- AlSc2Ga3N6 (P3m1), +1% uniaxial strain parallel to [0001]: GGA-PBEsol mean atomic volume 9.9 Å³/atom